DFT results

Formula & Space group & Theory & Bulk elastic modulus [GPa] \\
\hline
MnFe$_2$Al$_3$ & P4/mmm, No. 123 & PBEsol & 176 \\